DFT results

Within r2SCAN+rVV10, ScYLa2Sb4 (P2/m, #10) is found to have a R at λ = 450 nm of 41 %, a R at λ = 550 nm of 39 %, a R at λ = 633 nm of 40 % and a R at λ = 650 nm of 40 %. Within r2SCAN+rVV10, La3As2Se (P-3m1, #164) is found to have a R at λ = 450 nm of 29 %, a R at λ = 550 nm of 31 %, a R at λ = 633 nm of 28 % and a R at λ = 650 nm of 27 %. Mg6PtZn (I4/mmm) was studied in r2SCAN, where its R at λ = 450 nm equals 80 %, its R at λ = 550 nm equals 82 %, its R at λ = 633 nm equals 82 % and its R at λ = 650 nm equals 82 %. BaIrZnAl2 (P4/mmm) was studied in r2SCAN, where its R at λ = 450 nm equals 46 %, its R at λ = 550 nm equals 44 %, its R at λ = 633 nm equals 41 % and its R at λ = 650 nm equals 40 %. RhZr3Sc3Te2 (P-62m, #189) was studied in r2SCAN, where its R at λ = 450 nm equals 43 %, its R at λ = 550 nm equals 51 %, its R at λ = 633 nm equals 52 % and its R at λ = 650 nm equals 52 %. GaFrGe (P-6m2, #187) was studied in r2SCAN, where its R at λ = 450 nm equals 36 %, its R at λ = 550 nm equals 29 %, its R at λ = 633 nm equals 29 % and its R at λ = 650 nm equals 29 %. Within r2SCAN+rVV10, Ti3Se2S4 (P3m1, #156) is found to have a R at λ = 450 nm of 26 %, a R at λ = 550 nm of 42 %, a R at λ = 633 nm of 42 % and a R at λ = 650 nm of 43 %. Pt3SrAs (I4mm, #107) was studied in r2SCAN, where its R at λ = 450 nm equals 51 %, its R at λ = 550 nm equals 46 %, its R at λ = 633 nm equals 53 % and its R at λ = 650 nm equals 53 %. Within r2SCAN, GaZn2CoSr (P4/mmm, #123) is found to have a R at λ = 450 nm of 50 %, a R at λ = 550 nm of 51 %, a R at λ = 633 nm of 52 % and a R at λ = 650 nm of 51 %. Rh5NiZr2 (Pbam, #55) was studied in r2SCAN, where its R at λ = 450 nm equals 58 %, its R at λ = 550 nm equals 49 %, its R at λ = 633 nm equals 48 % and its R at λ = 650 nm equals 51 %. Within r2SCAN, Ga2Pt2Hf (Pmmn, #59) is found to have a R at λ = 450 nm of 49 %, a R at λ = 550 nm of 51 %, a R at λ = 633 nm of 49 % and a R at λ = 650 nm of 49 %. Au2AgNi (P4/mmm, #123) was studied in r2SCAN, where its R at λ = 450 nm equals 57 %, its R at λ = 550 nm equals 63 %, its R at λ = 633 nm equals 65 % and its R at λ = 650 nm equals 65 %. Within r2SCAN, Ga8Pd3Ca3 (Immm, #71) is found to have a R at λ = 450 nm of 54 %, a R at λ = 550 nm of 58 %, a R at λ = 633 nm of 59 % and a R at λ = 650 nm of 59 %. Within r2SCAN, Zr3RuRh2Ga3 (P-62m) is found to have a R at λ = 450 nm of 53 %, a R at λ = 550 nm of 51 %, a R at λ = 633 nm of 45 % and a R at λ = 650 nm of 45 %. PtPd4Ca5 (P4/mmm, #123) was studied in r2SCAN, where its R at λ = 450 nm equals 49 %, its R at λ = 550 nm equals 68 %, its R at λ = 633 nm equals 75 % and its R at λ = 650 nm equals 75 %. Within r2SCAN, ZnAu2Ba3 (P4/mmm, #123) is found to have a R at λ = 450 nm of 43 %, a R at λ = 550 nm of 44 %, a R at λ = 633 nm of 49 % and a R at λ = 650 nm of 52 %.